With PW91, we obtain for HfZrO4 [P-4m2] (-1% uniaxial strain along [001]) a theoretical smallest direct gap of 4.304 eV.
Calculations on Sn2CGe [P3m1, #156] with DFT (PBEsol) yield a density of states within about 0.2 eV of the Fermi level of 0.233 states/eV per atom and a mean Fermi velocity of 3.899 10⁵ m/s.
With SevenNet-l3i5 (machine-learned potential), we obtain for CoNi2Si [Fm-3m, #225] a lowest optical phonon at the zone centre (negative if imaginary) of 164.4 cm⁻¹.
With DFT (PBEsol), we obtain for Ca3AsPO8 [R3m, #160] a volume of 12 Å³ per atom.
With DFT (PBE), we obtain for Ba3SrZr2O8 [Amm2, #38] (remark: doubtful) a mean electron effective mass of 0.53 electron masses.
With DFT (PBEsol), we obtain for PtAgCuAl [Pmmm, #47] (at p = 6 GPa) a density of states within about 0.2 eV of the Fermi level of 0.361 states/eV per atom and a mean Fermi velocity of 7.143 10⁵ m/s.
Calculations on LaYTe6 [Amm2, #38] (+0.5% equibiaxial strain in (001)) with DFT (LDA) yield a density of states within about 0.2 eV of the Fermi level of 0.288 states/eV per atom, an energy relative to the unstrained cell of 0.844 meV/atom and a mean in-plane stress, positive in tension of 0.752 GPa.
Calculations on Al6N3PAs2 [Cm, #8] (ε_[001] = -4.5%, uniaxial) with PET-OMAD-S (machine-learned potential) yield a volume of 15 Å³ per atom.